| compound | system | method | remark | result |
|---|---|---|---|---|
| N_O defect near the interface between amorphous Al2O3 and the amorphous InGaZnO4 beneath it | 6.6 Å into the amorphous InGaZnO4 from interface 2, at a site bonded to 2 Ga + 1 In + 1 Zn, Fermi level at the VBM of amorphous InGaZnO4, against N2 molecules and O2 molecules | r2SCAN meta-GGA | one site in one model; includes a wider rearrangement of the stack; not converged with the cell's size; an unsure charge correction; not checked against measurements | defect formation energy in charge state +5 -1.33 eV; defect formation energy in charge state +4 -0.19 eV; defect formation energy in charge state +3 1.58 eV |
| IrCp(CO) adsorbed on Ir(100) | - | RPBE//rev-vdW-DF2 | the same calculation in rev-vdW-DF2 missed its lab check; an adsorbate's ring lies on the surface, and has nearly left its metal | formation energy (reference phases: Ir(s), CH4(g), H2O(g), H2(g)) 6.85 eV |
| missing O atom near the interface of an Al2SiO5 film on GaN(0001) | 1.5 Å into the amorphous Al2SiO5 from interface 2, the N face, (000-1), of GaN against Al2SiO5, at a site bonded to 2 Al + 1 Si, Fermi level at the VBM of GaN, against O2 molecules | r2SCAN meta-GGA | one site in one model; not checked against measurements | defect formation energy in charge state +1 4.30 eV; defect formation energy in charge state 0 5.90 eV |
| atomic H adsorbate on the Si termination of NbSi2(10-12) after preadsorption of I to an areal density of 5.2 atoms/nm² | 1.53 nm² cell | rev-vdW-DF2 | this method missed its lab check on clean surfaces | ΔEf (vs. H2(g)) -0.24 eV; shift in adsorption energy vs. the clean surface (positive if weaker) 0.21 eV |
| NH2NH on CH2CHCHCH2-precovered Ru(0001) (2.0 CH2CHCHCH2/nm²) | 1.02 nm² cell | optB88-vdW//rev-vdW-DF2 | the same calculation in rev-vdW-DF2 missed its lab check on clean surfaces | reaction energy of formation from gaseous NH3 and gaseous H2 0.48 eV; shift in adsorption energy vs. the clean surface (positive if weaker) 0.40 eV |
| Rh(cyclo[CCH2CH2CHCHCH2CH2CH])(C5H5) at Rh(100) | - | r2SCAN+rVV10//rev-vdW-DF2 | the same calculation in rev-vdW-DF2 missed its lab check; an adsorbate's ring lies on the surface, and has nearly left its metal | formation energy referenced to solid Rh and gas-phase CH4 and H2 11.45 eV |
| substitutional Cl on the O site in amorphous Ga-Zn-O (Ga:Zn = 2:1) | at an O site originally bonded to Ga at 1.82 Å, Ga at 1.84 Å, Zn at 1.95 Å, Fermi level at the conduction band minimum, against ½Cl2 and ½O2 | HSE06 hybrid DFT | a learned potential made the glass; not checked against measurements; one site in one model | formation energy in charge state +1 2.66 eV |
| interstitial oxygen near the interfaces of a HfO2/SiO2 bilayer dielectric on Si(110) | 1.1 Å into the amorphous SiO2 from interface 1, the upper (110) face of Si against SiO2, bonded to 2 Si at charge 0, bonded to 2 Si at charge -2, Fermi level at the VBM of Si, against O2 molecules | HSE06 hybrid DFT | one site in one model; the defect moves or rebonds away from this site; not checked against measurements | defect formation energy in charge state 0 -4.05 eV |
| adsorbed CH3N(CH)CHC(CH2)O on Ni–Si-terminated NiSi(010) (lattice constants ordered b < a < c) | - | RPBE//rev-vdW-DF2 | the same calculation in rev-vdW-DF2 missed its lab check | formation energy relative to CH4(g), NH3(g), H2O(g) and H2(g) 6.56 eV |
| F interstitial near the amorphous HfO2/amorphous InGaZn4O7 interface | 4.6 Å into the amorphous HfO2 from interface 1, bonded to 2 Hf at charge +1, bonded to 3 Hf at charge -1, Fermi level at the VBM of amorphous InGaZn4O7, against F2 molecules | HSE06 hybrid DFT | one site in one model; includes a wider rearrangement of the stack; its depth differs with its charge; not checked against measurements | defect formation energy in charge state +1 -3.00 eV |
| CH2OH on CO-precovered Mo(110) (12.5 CO/nm²) | 1.12 nm² cell | RPBE//rev-vdW-DF2 | the same calculation in rev-vdW-DF2 missed its lab check on clean surfaces | formation energy relative to CH4(g), H2O(g) and H2(g) 3.34 eV; shift in adsorption energy vs. the clean surface (positive if weaker) 2.01 eV |
| OH adsorbed on Al/Cu-terminated θ-CuAl2(101) | - | rev-vdW-DF2 | this method missed its lab check | reaction energy of formation from gaseous H2O and gaseous H2 -1.19 eV |
| Al(C2H5) adsorbed on the (100) facet of NiAl with Al as the terminating layer | - | optB88-vdW//rev-vdW-DF2 | the same calculation in rev-vdW-DF2 missed its lab check | formation energy referenced to solid Al and gas-phase CH4 and H2 0.03 eV |
| gallium vacancy near the interface of SiO2 with the two polar faces of Al0.25Ga0.75N | 5.8 Å into the Al0.25Ga0.75N from interface 1, the metal face, (0001), of Al0.25Ga0.75N against SiO2, at a site bonded to 4 N, Fermi level at the VBM of Al0.25Ga0.75N, against α-Ga | HISS | one site in one model; the defect moves or rebonds away from this site; not converged with the cell's size; an unsure charge correction; a hybrid's energy for a metal is a doubtful reference; not checked against measurements | defect formation energy in charge state +4 3.56 eV |
| interstitial C near the interface between nitrided SiO2 and the (11-20) face of 4H-SiC | 0.9 Å into the 4H-SiC from interface 2, bonded to 1 C + 2 Si at charge +2, bonded to 4 Si at charge -2, Fermi level at the VBM of 4H-SiC, against graphite | HISS | one site in one model; the defect moves or rebonds away from this site; not converged with the cell's size; not checked against measurements | defect formation energy in charge state -1 7.81 eV; defect formation energy in charge state -2 10.19 eV |
| interstitial C near the interface of SiO2 on Si3N4 | 1.3 Å into the amorphous SiO2 from interface 2, bonded to 1 N + 1 O + 1 Si at charge +2, bonded to 1 O + 2 Si at charge -2, Fermi level at the VBM of amorphous Si3N4, against graphite | r2SCAN meta-GGA | one site in one model; the defect moves or rebonds away from this site; not checked against measurements | defect formation energy in charge state 0 2.69 eV |
| interstitial O in amorphous InGaZnO4 of low density (5.24 g/cm³) | at a site where it rests at charge 0 as a peroxide ion, with O bonded to Zn at 1.96 Å, Zn at 2.10 Å, In at 2.23 Å, and O bonded to Zn at 2.01 Å, In at 2.32 Å, Fermi level at the conduction band minimum, against ½O2 | HSE06 hybrid DFT | a learned potential made the glass; not checked against measurements, and a related check on crystals missed; one site in one model; a lower form exists | formation energy in charge state -2 -1.24 eV |
| Ni(cyclo[C(CHCH3)CHCHCHCH])(EtCp) adsorbed on Al-terminated Ni2Al3(10-11) | - | RPBE//rev-vdW-DF2 | the same calculation in rev-vdW-DF2 missed its lab check; some starts fell apart, so it may be short-lived | formation energy referenced to solid Ni and gas-phase CH4 and H2 14.86 eV |
| cyclo[CCHCHCHCHCHCHCH] adsorbed on Al/Cu-terminated η2-CuAl(001) (axes b < c < a) | - | r2SCAN+rVV10//rev-vdW-DF2 | the same calculation in rev-vdW-DF2 missed its lab check | reaction energy of formation from gaseous CH4 and gaseous H2 10.32 eV |
| RuH2(PF3)3 adsorbed on Al/Ru-terminated RuAl(110) | - | rev-vdW-DF2 | this method missed its lab check; some starts fell apart, so it may be short-lived | formation energy (reference phases: Ru(s), HF(g), PH3(g), H2(g)) -8.24 eV |
| In on Hf's site near the interface of amorphous HfO2 on amorphous InGa3Zn2O8 | 1.5 Å into the amorphous HfO2 from interface 1, at a site bonded to 5 O, Fermi level at the VBM of amorphous InGa3Zn2O8, against tetragonal In and hcp Hf | HSE06 hybrid DFT | one site in one model; a hybrid's energy for a metal is a doubtful reference; not checked against measurements | defect formation energy in charge state 0 8.14 eV; defect formation energy in charge state -1 8.87 eV |
| NH2 on aluminum-terminated D0₂₃-structured ZrAl3(110) | - | rev-vdW-DF2 | this method missed its lab check | reaction energy of formation from gaseous NH3 and gaseous H2 -1.52 eV |
| SiCl2OH adsorbed on Si-terminated Mo5Si3(110) | - | rev-vdW-DF2 | this method missed its lab check | formation energy relative to H2O(g), SiH4(g), HCl(g) and H2(g) -3.81 eV |
| H adatom on Si-terminated Mo3Si(110) at an Si precoverage of 11.8 nm⁻² | 1.35 nm² cell | optB88-vdW//rev-vdW-DF2 | the same calculation in rev-vdW-DF2 missed its lab check on clean surfaces; the surface itself rearranges | ΔEf (vs. H2(g)) -0.25 eV; shift in adsorption energy vs. the clean surface (positive if weaker) -0.23 eV |
| Co/Si-terminated CoSi2(110) with adsorbed CH2NHC | - | RPBE//rev-vdW-DF2 | the same calculation in rev-vdW-DF2 missed its lab check | formation energy relative to CH4(g), NH3(g) and H2(g) 3.73 eV |
| interstitial O2 molecule in amorphous In-Ga-Zn oxide (In:Ga:Zn = 1:1:2) | at a site beside a void where it rests at charge 0 as a triplet O2 molecule, with O bonded to no metal, and O bonded to no metal, Fermi level at the conduction band minimum, against O2 gas | HISS | a learned potential made the glass; not checked against measurements, and a related check on crystals missed; without dispersion; one site in one model; includes a lasting rearrangement of the glass | formation energy in charge state -1 0.20 eV; formation energy in charge state -2 -0.81 eV |
| an As vacancy near the interface of HfO2 on GaAs(110) | 0.9 Å into the GaAs from interface 1, the upper (110) face of GaAs against HfO2, at a site bonded to 3 Ga + 1 Hf, Fermi level at the VBM of GaAs, against grey As | r2SCAN meta-GGA | one site in one model; the defect moves or rebonds away from this site; includes a wider rearrangement of the stack; not converged with the cell's size; not checked against measurements | defect formation energy in charge state -2 3.33 eV; defect formation energy in charge state -3 4.02 eV |
| missing N atom near the interface of a Si3N4 film on GaN(1-100) | 1.3 Å into the amorphous Si3N4 from interface 2, at a site bonded to 3 Si, Fermi level at the VBM of GaN, against N2 molecules | HSE06 hybrid DFT | one site in one model; not checked against measurements | defect formation energy in charge state 0 3.36 eV |
| CH2CHCH on NiSi2(111) with Si termination and an O precoverage of 7.8 per nm² | 1.15 nm² cell | rev-vdW-DF2 | this method missed its lab check on clean surfaces; the surface itself rearranges; the layer rearranges into a lower form than its reference; the layer has a lower arrangement that the search missed; the search may have missed a lower arrangement of the layer; may include a further rebuilding of the surface | reaction energy of formation from gaseous CH4 and gaseous H2 3.61 eV; shift in adsorption energy vs. the clean surface (positive if weaker) 0.89 eV |
| atomic H on mixed-terminated (Al/Co) CoAl(110) precovered with 5.5 AlCl species per nm² | 0.91 nm² cell | r2SCAN+rVV10//rev-vdW-DF2 | the same calculation in rev-vdW-DF2 missed its lab check on clean surfaces; the slab's lower magnetic state isn't used | ΔEf (vs. H2(g)) -0.94 eV; shift in adsorption energy vs. the clean surface (positive if weaker) -0.09 eV |
| Sc(N(CH3)2) adsorbed on Sc/Si-terminated ScSi(010) (axes c < a < b) | - | rev-vdW-DF2 | this method missed its lab check | formation energy (reference phases: Sc(s), CH4(g), NH3(g), H2(g)) 1.25 eV |
| interstitial H near the interface of Al2O3 on cation-terminated In0.5Ga0.5As(001) | 0.4 Å into the amorphous Al2O3 from interface 1, the upper cation-terminated (001) face of In0.5Ga0.5As against Al2O3, bonded to 1 O at charge +1, bonded to 1 In at charge -1, Fermi level at the VBM of In0.5Ga0.5As, against H2 molecules | HISS | one site in one model; the H stays a proton, with its electrons on the stack's own atoms; a charge may be bound only by the small cell; not checked against measurements | defect formation energy in charge state 0 0.87 eV |